DFT results

We ran Boltzmann equation in r²SCAN+rVV10 on Cs5SnAs2P (P21/c) (temperature: 300) and found that its r²SCAN+rVV10 κl,avg at T = 300 K is 0.21 W/mK, its lattice thermal conductivity along the least conductive direction at 300 K (BTE, r2SCAN) is 0.18 W/mK, its r2SCAN Boltzmann-transport lattice thermal conductivity anisotropy (highest/lowest direction) at 300 K is 1.24, its average phonon linewidth-to-frequency ratio at 300 K from the Boltzmann transport equation with r2SCAN is 6.95 % and its off-diagonal fraction κOD/κL at 300 K (BTE, r2SCAN) is 64.50 %.